According to r2SCAN+rVV10 shifted to the HSE06 gap, orthorhombic Ba2S3Zn (Pnma) has a refractive index at 589 nm (along a) of 2.32, a refractive index at 589 nm (along b) of 2.36 and a refractive index at 589 nm (along c) of 2.33.